Within r2SCAN meta-GGA, zirconium incorporated on the indium sublattice in cubic indium oxide (charge +1, on the In site with 6 O at 2.13 to 2.23 Å, atom: O with 1 Zr at 2.10 Å and 3 In at 2.19 to 2.30 Å, 2.1 Å from the defect) is found to have a ground-state Bader charge of O of -1.31 e and a change in O Bader charge relative to the perfect crystal of -0.02 e.

Within r2SCAN+rVV10, Si-doped polar orthorhombic (Pca2_1) HfO₂ with Si on 6.25% of the cation sites and uncompensated vacancies on 3.12% of the O sites (stress-free, one quasi-random Hf30Si2O62 cell) (remark: not checked against measurements) is found to have a Hill-averaged bulk modulus of 214 GPa and a polycrystalline shear modulus in the Hill approximation of 104 GPa.

Within r2SCAN-D4//ωB97X-D3(BJ), gaseous IrO2Br2 (name: dibromodioxoiridium) (remark: not checked against measurements) is found to have an adiabatic IP of 9.33 eV, a vertical electron affinity of 2.80 eV, an adiabatic EA of 3.89 eV and a vertical photodetachment energy of the anion of 4.50 eV.

Within HSE06 ΔSCF on r2SCAN+rVV10 geometries, a Si atom (in SiH; bonded to H, and to 3 O of the surface) of reacted SiH2I2 (split into SiH (on O), H (on Al) and 2 × I (on Al)) on clean α-Al₂O₃(0001) surface (coverage 0.73 per nm²) (remark: not checked against measurements; other products may be lower) is found to have a Si 2p3/2 BE shift relative to gas-phase SiH₂I₂ (Si bonded to 2 H and 2 I) of -1.41 eV.